Simulation summary

trigonal K₂PbF₆ (P-3m1, no. 164) by r2SCAN => EFG Vzz (F) 13.0 ×10²¹ V/m², F quadrupolar asymmetry parameter ηQ 0.07
rhombohedral Sr₃Ca₅Te₈ (R-3m, no. 166) by r2SCAN+rVV10 => EFG Vzz (Sr) -0.28 ×10²¹ V/m², Sr quadrupolar asymmetry parameter ηQ 0.83, absolute value of the nuclear quadrupole coupling constant of strontium 2.08 MHz, highest pure quadrupole resonance frequency of strontium 0.327 MHz
orthorhombic AgGaTeSe (I2₁2₁2₁, no. 24) by r2SCAN+rVV10 => EFG Vzz (Te) -26.1 ×10²¹ V/m², Te quadrupolar asymmetry parameter ηQ 0.94, EFG Vzz (Se) -20.5 ×10²¹ V/m², Se quadrupolar asymmetry parameter ηQ 0.60
orthorhombic Ba₂CrS₄ (Pnma, no. 62) by r2SCAN+rVV10 => EFG Vzz (Cr) -0.30 ×10²¹ V/m², Cr quadrupolar asymmetry parameter ηQ 0.48, absolute value of the nuclear quadrupole coupling constant of chromium 1.08 MHz, highest pure quadrupole resonance frequency of chromium 0.558 MHz
monoclinic SrSnSi (C2/m, no. 12) by r2SCAN => EFG Vzz (Sr) -1.70 ×10²¹ V/m², Sr quadrupolar asymmetry parameter ηQ 0.25, absolute value of the nuclear quadrupole coupling constant of strontium 12.5 MHz, highest pure quadrupole resonance frequency of strontium 2.08 MHz, EFG Vzz (Sn) -15.2 ×10²¹ V/m², Sn quadrupolar asymmetry parameter ηQ 0.08
K2LiNbO4 (P21/c) by r2SCAN => EFG Vzz (Li) 0.118 ×10²¹ V/m², Li quadrupolar asymmetry parameter ηQ 0.61, absolute value of the nuclear quadrupole coupling constant of lithium 0.114 MHz, highest pure quadrupole resonance frequency of lithium 0.060 MHz, EFG Vzz (Nb) -5.31 ×10²¹ V/m², Nb quadrupolar asymmetry parameter ηQ 0.51
orthorhombic V₃ZnN (Cmcm, no. 63) by r2SCAN => EFG Vzz (Zn) 6.46 ×10²¹ V/m², Zn quadrupolar asymmetry parameter ηQ 0.69, absolute value of the nuclear quadrupole coupling constant of zinc 19.0 MHz, highest pure quadrupole resonance frequency of zinc 5.30 MHz, EFG Vzz (N) 0.60 ×10²¹ V/m², N quadrupolar asymmetry parameter ηQ 0.33
CuGaTe4Cl4 (P21/c) by r2SCAN+rVV10 => EFG Vzz (Cu) 0.90 ×10²¹ V/m², Cu quadrupolar asymmetry parameter ηQ 0.75, absolute value of the nuclear quadrupole coupling constant of copper 4.79 MHz, highest pure quadrupole resonance frequency of copper 2.61 MHz, EFG Vzz (Ga) 5.40 ×10²¹ V/m², Ga quadrupolar asymmetry parameter ηQ 0.28
orthorhombic Y₃RhPt₂In₂Ge (Amm2, no. 38) by r2SCAN => EFG Vzz (Rh) -5.79 ×10²¹ V/m², Rh quadrupolar asymmetry parameter ηQ 0.94, EFG Vzz (In) 5.27 ×10²¹ V/m², In quadrupolar asymmetry parameter ηQ 0.62, absolute value of the nuclear quadrupole coupling constant of indium 98.4 MHz, highest pure quadrupole resonance frequency of indium 15.9 MHz
orthorhombic Mn₂Sn (Pnma, no. 62) by r2SCAN => EFG Vzz (Sn) 8.78 ×10²¹ V/m², Sn quadrupolar asymmetry parameter ηQ 0.01
Hf2PdZnGe2 (Pmc21) by r2SCAN => EFG Vzz (Pd) -2.13 ×10²¹ V/m², Pd quadrupolar asymmetry parameter ηQ 0.84, absolute value of the nuclear quadrupole coupling constant of palladium 34.0 MHz, highest pure quadrupole resonance frequency of palladium 9.21 MHz, EFG Vzz (Zn) 1.22 ×10²¹ V/m², Zn quadrupolar asymmetry parameter ηQ 0.80
hexagonal CaScIn (P6₃/mmc, no. 194) by r2SCAN => EFG Vzz (Ca) -0.40 ×10²¹ V/m², Ca quadrupolar asymmetry parameter ηQ 0.00, absolute value of the nuclear quadrupole coupling constant of calcium 0.399 MHz, highest pure quadrupole resonance frequency of calcium 0.086 MHz, EFG Vzz (Sc) 1.28 ×10²¹ V/m², Sc quadrupolar asymmetry parameter ηQ 0.00
monoclinic RbLiPbCl₄ (P2₁/m, no. 11) by r2SCAN+rVV10 => EFG Vzz (Rb) -2.75 ×10²¹ V/m², Rb quadrupolar asymmetry parameter ηQ 0.18, absolute value of the nuclear quadrupole coupling constant of rubidium 8.88 MHz, highest pure quadrupole resonance frequency of rubidium 4.46 MHz, EFG Vzz (Li) -0.029 ×10²¹ V/m², Li quadrupolar asymmetry parameter ηQ 0.25
monoclinic (H₃O)CF₃SO₃ (P2₁/c, no. 14) by r2SCAN+rVV10 => EFG Vzz (C) -3.38 ×10²¹ V/m², C quadrupolar asymmetry parameter ηQ 0.01, EFG Vzz (S) -0.46 ×10²¹ V/m², S quadrupolar asymmetry parameter ηQ 0.57, absolute value of the nuclear quadrupole coupling constant of sulfur 0.773 MHz, highest pure quadrupole resonance frequency of sulfur 0.407 MHz
rhombohedral Nd₇MnBr₁₂ (R-3, no. 148) by r2SCAN+rVV10 => EFG Vzz (Mn) 1.26 ×10²¹ V/m², Mn quadrupolar asymmetry parameter ηQ 0.00, absolute value of the nuclear quadrupole coupling constant of manganese 10.0 MHz, highest pure quadrupole resonance frequency of manganese 3.01 MHz
monoclinic Cs₅H₃I₂ (C2/m, no. 12) by r2SCAN+rVV10 => EFG Vzz (I) 1.56 ×10²¹ V/m², I quadrupolar asymmetry parameter ηQ 0.11, absolute value of the nuclear quadrupole coupling constant of iodine 26.0 MHz, highest pure quadrupole resonance frequency of iodine 7.77 MHz
rhombohedral Na₃Tl₄AgI₈ (R-3m, no. 166) by r2SCAN+rVV10 => EFG Vzz (Na) 0.106 ×10²¹ V/m², Na quadrupolar asymmetry parameter ηQ 0.41, absolute value of the nuclear quadrupole coupling constant of sodium 0.265 MHz, highest pure quadrupole resonance frequency of sodium 0.136 MHz, EFG Vzz (Ag) 0.34 ×10²¹ V/m², Ag quadrupolar asymmetry parameter ηQ 0.00
cubic Cs₂CaSnCl₆ (Fm-3m, no. 225) by r2SCAN+rVV10 => EFG Vzz (Cs) 0.00 ×10²¹ V/m², EFG Vzz (Ca) 0.00 ×10²¹ V/m², EFG Vzz (Sn) 0.00 ×10²¹ V/m², EFG Vzz (Cl) 5.76 ×10²¹ V/m², Cl quadrupolar asymmetry parameter ηQ 0.00, absolute value of the nuclear quadrupole coupling constant of chlorine 11.4 MHz
MgZrP (P4/nmm) by r2SCAN => EFG Vzz (Mg) -2.82 ×10²¹ V/m², Mg quadrupolar asymmetry parameter ηQ 0.00, absolute value of the nuclear quadrupole coupling constant of magnesium 13.6 MHz, highest pure quadrupole resonance frequency of magnesium 4.07 MHz, EFG Vzz (Zr) 0.53 ×10²¹ V/m², Zr quadrupolar asymmetry parameter ηQ 0.00
tetragonal Y₂MgZrN (P4/mmm, no. 123) by r2SCAN => EFG Vzz (Zr) -20.3 ×10²¹ V/m², Zr quadrupolar asymmetry parameter ηQ 0.00, absolute value of the nuclear quadrupole coupling constant of zirconium 86.5 MHz, highest pure quadrupole resonance frequency of zirconium 25.9 MHz, EFG Vzz (N) -1.11 ×10²¹ V/m², N quadrupolar asymmetry parameter ηQ 0.00
Sc7Co2S2 (Imm2) by r2SCAN => EFG Vzz (Co) 6.31 ×10²¹ V/m², Co quadrupolar asymmetry parameter ηQ 0.87, absolute value of the nuclear quadrupole coupling constant of cobalt 64.1 MHz, highest pure quadrupole resonance frequency of cobalt 12.6 MHz
cubic KMgCl₃ (Pm-3m, no. 221) by r2SCAN => EFG Vzz (K) 0.00 ×10²¹ V/m², EFG Vzz (Mg) 0.00 ×10²¹ V/m², EFG Vzz (Cl) 7.89 ×10²¹ V/m², Cl quadrupolar asymmetry parameter ηQ 0.00, absolute value of the nuclear quadrupole coupling constant of chlorine 15.6 MHz, highest pure quadrupole resonance frequency of chlorine 7.80 MHz
monoclinic Gd₄N₂Se₃ (C2/m, no. 12) by r2SCAN => EFG Vzz (N) -1.97 ×10²¹ V/m², N quadrupolar asymmetry parameter ηQ 0.27, absolute value of the nuclear quadrupole coupling constant of nitrogen 0.976 MHz, highest pure quadrupole resonance frequency of nitrogen 0.799 MHz
monoclinic K₃Y₂PuS₆ (C2/m, no. 12) by r2SCAN+rVV10 => EFG Vzz (Y) 2.01 ×10²¹ V/m², Y quadrupolar asymmetry parameter ηQ 0.01
hexagonal MgZr₆Sb₂ (P-62m, no. 189) by r2SCAN => EFG Vzz (Mg) -0.44 ×10²¹ V/m², Mg quadrupolar asymmetry parameter ηQ 0.00, absolute value of the nuclear quadrupole coupling constant of magnesium 2.14 MHz, highest pure quadrupole resonance frequency of magnesium 0.642 MHz, EFG Vzz (Sb) 5.11 ×10²¹ V/m², Sb quadrupolar asymmetry parameter ηQ 0.00
orthorhombic Sc₃ZnN (Imma, no. 74) by r2SCAN => EFG Vzz (Zn) -0.97 ×10²¹ V/m², Zn quadrupolar asymmetry parameter ηQ 0.80, absolute value of the nuclear quadrupole coupling constant of zinc 2.85 MHz, highest pure quadrupole resonance frequency of zinc 0.779 MHz, EFG Vzz (N) -0.17 ×10²¹ V/m², N quadrupolar asymmetry parameter ηQ 0.38
monoclinic SrPb₂I₆ (C2/m, no. 12) by r2SCAN+rVV10 => EFG Vzz (Sr) 0.88 ×10²¹ V/m², Sr quadrupolar asymmetry parameter ηQ 0.33, absolute value of the nuclear quadrupole coupling constant of strontium 6.49 MHz, highest pure quadrupole resonance frequency of strontium 1.07 MHz, EFG Vzz (Pb) 1.85 ×10²¹ V/m², Pb quadrupolar asymmetry parameter ηQ 0.05
cubic V₃AlH₃ (Pm-3n, no. 223) by r2SCAN => EFG Vzz (V) -4.33 ×10²¹ V/m², V quadrupolar asymmetry parameter ηQ 0.00, absolute value of the nuclear quadrupole coupling constant of vanadium 5.44 MHz, highest pure quadrupole resonance frequency of vanadium 1.17 MHz, EFG Vzz (Al) 0.00 ×10²¹ V/m², EFG Vzz (H) 0.57 ×10²¹ V/m²
monoclinic NaCu₄F₈ (C2/m, no. 12) by r2SCAN+U => EFG Vzz (Na) -0.57 ×10²¹ V/m², Na quadrupolar asymmetry parameter ηQ 0.05, absolute value of the nuclear quadrupole coupling constant of sodium 1.42 MHz, highest pure quadrupole resonance frequency of sodium 0.711 MHz
trigonal BiAlS₂ (P3m1, no. 156) by r2SCAN+rVV10 => EFG Vzz (Bi) 70.3 ×10²¹ V/m², Bi quadrupolar asymmetry parameter ηQ 0.00, absolute value of the nuclear quadrupole coupling constant of bismuth 717 MHz, highest pure quadrupole resonance frequency of bismuth 120 MHz, EFG Vzz (Al) 0.23 ×10²¹ V/m², Al quadrupolar asymmetry parameter ηQ 0.00
hexagonal Ti₆CuSb₂ (P-62m, no. 189) by r2SCAN => EFG Vzz (Cu) 0.55 ×10²¹ V/m², Cu quadrupolar asymmetry parameter ηQ 0.14, absolute value of the nuclear quadrupole coupling constant of copper 2.92 MHz, highest pure quadrupole resonance frequency of copper 1.47 MHz, EFG Vzz (Sb) 6.32 ×10²¹ V/m², Sb quadrupolar asymmetry parameter ηQ 0.00
orthorhombic NbFeB₂ (Pnma, no. 62) by r2SCAN => EFG Vzz (Nb) 4.24 ×10²¹ V/m², Nb quadrupolar asymmetry parameter ηQ 1, absolute value of the nuclear quadrupole coupling constant of niobium 32.8 MHz, highest pure quadrupole resonance frequency of niobium 5.00 MHz, EFG Vzz (Fe) 3.19 ×10²¹ V/m², Fe quadrupolar asymmetry parameter ηQ 0.75